formula	symmetry	case	theory	remark	result
tetragonal Cu₂HgSnTe₄	I-42m	copper-site boron, 1-in-8 replacement	r²SCAN+SOC	doubtful: it includes the strain energy of another functional's geometry	substitution energy 3.1 eV
orthorhombic La₂PdCu (010)	Amm2	slab thickness = 3.9 Å	vdW-DF-cx	doubtful: it includes the strain energy of another functional's geometry	specific surface energy 1.3 J m-2
In2Al3PSb4	Imm2	neutral P-on-Sb antisite (site 1 of 4), 50-atom cell, from the pure elements	DFT (LDA)	doubtful: it includes the strain energy of another functional's geometry	formation energy E_f -0.1 eV
rhombohedral La₂GaTe (11-20)	R-3m	slab thickness = 4.3 Å	r²SCAN+SOC	doubtful	density of states within about 0.2 eV of the Fermi energy 0.953 states/eV per atom